{"compound": "BaSrCdAs2", "space_group": "Cmc21", "method": "DFT-PBEsol", "transverse acoustic velocity vT in polycrystalline form [km s⁻¹]": 2.148, "θD from elastic constants [K]": 229.8}